DFT results

With AM05, we obtain for orthorhombic Ba2 O3 Sc1 [Immm] an atomic volume of 18.1 Å³ per atom.